First-principles data

## (100)-oriented Ag₂Cu₇ surface [C2/m], 15.6 Å thin film
r2SCAN results
E_vac − E_F: 4.37 eV

## AuCu4Zn4 [I4/mmm], Hg substituting for Zn, 1 in 12
PBEsol results
ΔE_sub: 0.70 eV

## Ni₃PdSi₄ [I4mm]
r2SCAN results
remark: doubtful: the cell and its end members may not have kept one structure
formation energy referenced to the Pmmn phases of NiSi and PdSi: 40.64 meV per atom

## (0001)-oriented BiO₃Y surface [R3̄], 9.8 Å thin film
MS1 results
remark: doubtful: it includes the strain energy of another functional's geometry
surface energy per unit area: 0.83 J/m2